DFT results

When monoclinic Se4 V5 in C2/m is calculated with DFT (r2SCAN), the largest atomic moment is 2.17 μB, the magnetisation is 0.00 T and the size of the spin polarisation at Fermi level is 0.00 %.
We ran DFT (r2SCAN) on B2 TiCo in Pm3̄m and found that its largest atomic moment is 1.40 μB, its magnetisation is 0.39 T, its size of the spin polarisation at Fermi level is 66 % and its lead of parallel spins over the best other order is 84 meV per magnetic atom.
We ran DFT (r2SCAN) on VNi9Al2 in P4/mmm (remark: the magnetic order is undecided) and found that its largest atomic moment is 0.23 μB, its magnetisation is 0.07 T, its size of the spin polarisation at Fermi level is 75 % and its lead of parallel spins over the best other order is 1 meV per magnetic atom.
We ran DFT (r2SCAN) on rhombohedral Hf2 N3 Y2 in R3̄m (remark: the magnetic order is undecided) and found that its largest atomic moment is 0.07 μB, its magnetisation is 0.06 T and its size of the spin polarisation at Fermi level is 9 %.
We ran DFT (r2SCAN) on Mn3Co4Al in Im-3m and found that its largest atomic moment is 2.97 μB, its magnetisation is 1.55 T, its size of the spin polarisation at Fermi level is 89 % and its lead of parallel spins over the best other order is 65 meV per magnetic atom.
When orthorhombic Al1 Fe1 Sc1 in Amm2 is calculated with DFT (r2SCAN), the largest atomic moment is 2.53 μB, the magnetisation is 0.41 T, the size of the spin polarisation at Fermi level is 16 % and the lead of parallel spins over the best other order is 4 meV per magnetic atom.
We ran DFT (r2SCAN) on tetragonal Ge2 La1 Tc2 in I4/mmm and found that its largest atomic moment is 1.03 μB, its magnetisation is 0.29 T, its size of the spin polarisation at Fermi level is 6 % and its lead of parallel spins over the best other order is 7 meV per magnetic atom.
We ran DFT (r2SCAN) on tetragonal Al3 Fe1 Mn2 in P4/mmm and found that its largest atomic moment is 2.83 μB, its magnetisation is 0.44 T, its size of the spin polarisation at Fermi level is 8 % and its lead of parallel spins over the best other order is -40 meV per magnetic atom.